First-principles data

Task: estimate the r²SCAN result for Rb3TaO4 (Pnma, orthorhombic).
Answer: phonon contribution to the Helmholtz free energy (T = 50 K) 44 meV/atom, phonon contribution to the Helmholtz free energy (T = 100 K) 38 meV/atom, phonon contribution to the Helmholtz free energy (T = 200 K) 16 meV/atom, phonon contribution to the Helmholtz free energy (T = 298 K) -15 meV/atom, phonon contribution to the Helmholtz free energy (T = 600 K) -152 meV/atom and phonon contribution to the Helmholtz free energy (T = 1000 K) -390 meV/atom

Q: What does r²SCAN give for HfZr2C3 (P-3m1, trigonal)?
A: The phonon contribution to the Helmholtz free energy (T = 50 K) is 69 meV/atom, the phonon contribution to the Helmholtz free energy (T = 100 K) is 67 meV/atom, the phonon contribution to the Helmholtz free energy (T = 200 K) is 60 meV/atom, the phonon contribution to the Helmholtz free energy (T = 298 K) is 45 meV/atom, the phonon contribution to the Helmholtz free energy (T = 600 K) is -36 meV/atom and the phonon contribution to the Helmholtz free energy (T = 1000 K) is -199 meV/atom.

Task: estimate the r²SCAN result for ordered NiGe0.5Si0.5 (Pmc21, orthorhombic).
Answer: phonon contribution to the Helmholtz free energy (T = 50 K) 41 meV/atom, phonon contribution to the Helmholtz free energy (T = 100 K) 39 meV/atom, phonon contribution to the Helmholtz free energy (T = 200 K) 26 meV/atom, phonon contribution to the Helmholtz free energy (T = 298 K) 3 meV/atom, phonon contribution to the Helmholtz free energy (T = 600 K) -108 meV/atom and phonon contribution to the Helmholtz free energy (T = 1000 K) -315 meV/atom

Task: estimate the r2SCAN+rVV10 result for CrVS4 (P-6m2, hexagonal).
Answer: phonon contribution to the Helmholtz free energy (T = 50 K) 52 meV/atom, phonon contribution to the Helmholtz free energy (T = 100 K) 50 meV/atom, phonon contribution to the Helmholtz free energy (T = 200 K) 41 meV/atom, phonon contribution to the Helmholtz free energy (T = 298 K) 23 meV/atom, phonon contribution to the Helmholtz free energy (T = 600 K) -73 meV/atom and phonon contribution to the Helmholtz free energy (T = 1000 K) -257 meV/atom

Task: estimate the r2SCAN+rVV10 result for CsHoS2 (R-3m).
Answer: phonon contribution to the Helmholtz free energy (T = 50 K) 28 meV/atom, phonon contribution to the Helmholtz free energy (T = 100 K) 22 meV/atom, phonon contribution to the Helmholtz free energy (T = 200 K) 0.0 meV/atom, phonon contribution to the Helmholtz free energy (T = 298 K) -34 meV/atom, phonon contribution to the Helmholtz free energy (T = 600 K) -180 meV/atom and phonon contribution to the Helmholtz free energy (T = 1000 K) -433 meV/atom

Task: estimate the r²SCAN result for zircon-type LuPO4.
Answer: phonon contribution to the Helmholtz free energy (T = 50 K) 89 meV/atom, phonon contribution to the Helmholtz free energy (T = 100 K) 88 meV/atom, phonon contribution to the Helmholtz free energy (T = 200 K) 81 meV/atom, phonon contribution to the Helmholtz free energy (T = 298 K) 67 meV/atom, phonon contribution to the Helmholtz free energy (T = 600 K) -7 meV/atom and phonon contribution to the Helmholtz free energy (T = 1000 K) -157 meV/atom

Task: estimate the r²SCAN result for NASICON NaZr2(PO4)3.
Answer: phonon contribution to the Helmholtz free energy (T = 50 K) 88 meV/atom, phonon contribution to the Helmholtz free energy (T = 100 K) 86 meV/atom, phonon contribution to the Helmholtz free energy (T = 200 K) 78 meV/atom, phonon contribution to the Helmholtz free energy (T = 298 K) 62 meV/atom, phonon contribution to the Helmholtz free energy (T = 600 K) -17 meV/atom and phonon contribution to the Helmholtz free energy (T = 1000 K) -173 meV/atom

Task: estimate the r²SCAN result for CaPtSn (Pnma, orthorhombic).
Answer: phonon contribution to the Helmholtz free energy (T = 50 K) 23 meV/atom, phonon contribution to the Helmholtz free energy (T = 100 K) 17 meV/atom, phonon contribution to the Helmholtz free energy (T = 200 K) -8 meV/atom, phonon contribution to the Helmholtz free energy (T = 298 K) -44 meV/atom, phonon contribution to the Helmholtz free energy (T = 600 K) -199 meV/atom and phonon contribution to the Helmholtz free energy (T = 1000 K) -464 meV/atom

Task: estimate the r²SCAN result for CuGaCr4Se8 (F-43m, cubic).
Answer: phonon contribution to the Helmholtz free energy (T = 50 K) 33 meV/atom, phonon contribution to the Helmholtz free energy (T = 100 K) 30 meV/atom, phonon contribution to the Helmholtz free energy (T = 200 K) 12 meV/atom, phonon contribution to the Helmholtz free energy (T = 298 K) -16 meV/atom, phonon contribution to the Helmholtz free energy (T = 600 K) -144 meV/atom and phonon contribution to the Helmholtz free energy (T = 1000 K) -374 meV/atom

Q: What does r²SCAN give for N-melilite (Y2Si3O3N4)?
A: The phonon contribution to the Helmholtz free energy (T = 50 K) is 92 meV/atom, the phonon contribution to the Helmholtz free energy (T = 100 K) is 91 meV/atom, the phonon contribution to the Helmholtz free energy (T = 200 K) is 85 meV/atom, the phonon contribution to the Helmholtz free energy (T = 298 K) is 72 meV/atom, the phonon contribution to the Helmholtz free energy (T = 600 K) is 4 meV/atom and the phonon contribution to the Helmholtz free energy (T = 1000 K) is -138 meV/atom.

Q: What does r²SCAN give for BaHf2O5 (C2/m, monoclinic)?
A: The phonon contribution to the Helmholtz free energy (T = 50 K) is 58 meV/atom, the phonon contribution to the Helmholtz free energy (T = 100 K) is 55 meV/atom, the phonon contribution to the Helmholtz free energy (T = 200 K) is 42 meV/atom, the phonon contribution to the Helmholtz free energy (T = 298 K) is 21 meV/atom, the phonon contribution to the Helmholtz free energy (T = 600 K) is -81 meV/atom and the phonon contribution to the Helmholtz free energy (T = 1000 K) is -272 meV/atom.

Task: estimate the r2SCAN+rVV10 result for NaClO4·2H2O (P-1, triclinic).
Answer: phonon contribution to the Helmholtz free energy (T = 50 K) 157 meV/atom, phonon contribution to the Helmholtz free energy (T = 100 K) 155 meV/atom, phonon contribution to the Helmholtz free energy (T = 200 K) 144 meV/atom, phonon contribution to the Helmholtz free energy (T = 298 K) 128 meV/atom, phonon contribution to the Helmholtz free energy (T = 600 K) 51 meV/atom and phonon contribution to the Helmholtz free energy (T = 1000 K) -98 meV/atom

Q: What does r²SCAN give for Pb3O4 (P42/mbc)?
A: The phonon contribution to the Helmholtz free energy (T = 50 K) is 45 meV/atom, the phonon contribution to the Helmholtz free energy (T = 100 K) is 41 meV/atom, the phonon contribution to the Helmholtz free energy (T = 200 K) is 23 meV/atom, the phonon contribution to the Helmholtz free energy (T = 298 K) is -5 meV/atom, the phonon contribution to the Helmholtz free energy (T = 600 K) is -128 meV/atom and the phonon contribution to the Helmholtz free energy (T = 1000 K) is -348 meV/atom.

Task: estimate the r²SCAN result for AgGaGeS4 (I-4).
Answer: phonon contribution to the Helmholtz free energy (T = 50 K) 39 meV/atom, phonon contribution to the Helmholtz free energy (T = 100 K) 35 meV/atom, phonon contribution to the Helmholtz free energy (T = 200 K) 16 meV/atom, phonon contribution to the Helmholtz free energy (T = 298 K) -11 meV/atom, phonon contribution to the Helmholtz free energy (T = 600 K) -138 meV/atom and phonon contribution to the Helmholtz free energy (T = 1000 K) -365 meV/atom

Q: What does r²SCAN give for Ba2(CO3)F2 (Pbcn)?
A: The phonon contribution to the Helmholtz free energy (T = 50 K) is 70 meV/atom, the phonon contribution to the Helmholtz free energy (T = 100 K) is 68 meV/atom, the phonon contribution to the Helmholtz free energy (T = 200 K) is 53 meV/atom, the phonon contribution to the Helmholtz free energy (T = 298 K) is 30 meV/atom, the phonon contribution to the Helmholtz free energy (T = 600 K) is -76 meV/atom and the phonon contribution to the Helmholtz free energy (T = 1000 K) is -270 meV/atom.

Task: estimate the r²SCAN result for LaBiSnO6 (P-31c, trigonal).
Answer: phonon contribution to the Helmholtz free energy (T = 50 K) 60 meV/atom, phonon contribution to the Helmholtz free energy (T = 100 K) 58 meV/atom, phonon contribution to the Helmholtz free energy (T = 200 K) 47 meV/atom, phonon contribution to the Helmholtz free energy (T = 298 K) 28 meV/atom, phonon contribution to the Helmholtz free energy (T = 600 K) -67 meV/atom and phonon contribution to the Helmholtz free energy (T = 1000 K) -249 meV/atom

Q: What does r2SCAN+U give for TlCrF4 (C2/c, monoclinic)?
A: The phonon contribution to the Helmholtz free energy (T = 50 K) is 47 meV/atom, the phonon contribution to the Helmholtz free energy (T = 100 K) is 43 meV/atom, the phonon contribution to the Helmholtz free energy (T = 200 K) is 26 meV/atom, the phonon contribution to the Helmholtz free energy (T = 298 K) is -1 meV/atom, the phonon contribution to the Helmholtz free energy (T = 600 K) is -121 meV/atom and the phonon contribution to the Helmholtz free energy (T = 1000 K) is -337 meV/atom.

Q: What does r2SCAN+U give for Mn3CrO8 (P63mc, hexagonal)?
A: The phonon contribution to the Helmholtz free energy (T = 50 K) is 80 meV/atom, the phonon contribution to the Helmholtz free energy (T = 100 K) is 80 meV/atom, the phonon contribution to the Helmholtz free energy (T = 200 K) is 75 meV/atom, the phonon contribution to the Helmholtz free energy (T = 298 K) is 64 meV/atom, the phonon contribution to the Helmholtz free energy (T = 600 K) is -1 meV/atom and the phonon contribution to the Helmholtz free energy (T = 1000 K) is -143 meV/atom.

Q: What does r²SCAN give for Sr11In7 (Fm-3m, cubic)?
A: The phonon contribution to the Helmholtz free energy (T = 50 K) is 13 meV/atom, the phonon contribution to the Helmholtz free energy (T = 100 K) is 4 meV/atom, the phonon contribution to the Helmholtz free energy (T = 200 K) is -31 meV/atom, the phonon contribution to the Helmholtz free energy (T = 298 K) is -78 meV/atom, the phonon contribution to the Helmholtz free energy (T = 600 K) is -266 meV/atom and the phonon contribution to the Helmholtz free energy (T = 1000 K) is -576 meV/atom.

Q: What does r2SCAN+U give for BiFe2ScO6 (R3, rhombohedral)?
A: The phonon contribution to the Helmholtz free energy (T = 50 K) is 60 meV/atom, the phonon contribution to the Helmholtz free energy (T = 100 K) is 58 meV/atom, the phonon contribution to the Helmholtz free energy (T = 200 K) is 49 meV/atom, the phonon contribution to the Helmholtz free energy (T = 298 K) is 32 meV/atom, the phonon contribution to the Helmholtz free energy (T = 600 K) is -59 meV/atom and the phonon contribution to the Helmholtz free energy (T = 1000 K) is -235 meV/atom.

Task: estimate the r²SCAN result for CaRuF6 (P312, trigonal).
Answer: phonon contribution to the Helmholtz free energy (T = 50 K) 51 meV/atom, phonon contribution to the Helmholtz free energy (T = 100 K) 48 meV/atom, phonon contribution to the Helmholtz free energy (T = 200 K) 34 meV/atom, phonon contribution to the Helmholtz free energy (T = 298 K) 12 meV/atom, phonon contribution to the Helmholtz free energy (T = 600 K) -96 meV/atom and phonon contribution to the Helmholtz free energy (T = 1000 K) -297 meV/atom

Q: What does r²SCAN give for khatyrkite (CuAl2)?
A: The phonon contribution to the Helmholtz free energy (T = 50 K) is 39 meV/atom, the phonon contribution to the Helmholtz free energy (T = 100 K) is 37 meV/atom, the phonon contribution to the Helmholtz free energy (T = 200 K) is 23 meV/atom, the phonon contribution to the Helmholtz free energy (T = 298 K) is 0.0 meV/atom, the phonon contribution to the Helmholtz free energy (T = 600 K) is -114 meV/atom and the phonon contribution to the Helmholtz free energy (T = 1000 K) is -324 meV/atom.

Q: What does r2SCAN+rVV10 give for BaSe2 (C2/c, monoclinic)?
A: The phonon contribution to the Helmholtz free energy (T = 50 K) is 18 meV/atom, the phonon contribution to the Helmholtz free energy (T = 100 K) is 11 meV/atom, the phonon contribution to the Helmholtz free energy (T = 200 K) is -19 meV/atom, the phonon contribution to the Helmholtz free energy (T = 298 K) is -60 meV/atom, the phonon contribution to the Helmholtz free energy (T = 600 K) is -231 meV/atom and the phonon contribution to the Helmholtz free energy (T = 1000 K) is -518 meV/atom.

Task: estimate the r²SCAN result for CdO (R3m, rhombohedral).
Answer: phonon contribution to the Helmholtz free energy (T = 50 K) 46 meV/atom, phonon contribution to the Helmholtz free energy (T = 100 K) 42 meV/atom, phonon contribution to the Helmholtz free energy (T = 200 K) 25 meV/atom, phonon contribution to the Helmholtz free energy (T = 298 K) -1 meV/atom, phonon contribution to the Helmholtz free energy (T = 600 K) -121 meV/atom and phonon contribution to the Helmholtz free energy (T = 1000 K) -337 meV/atom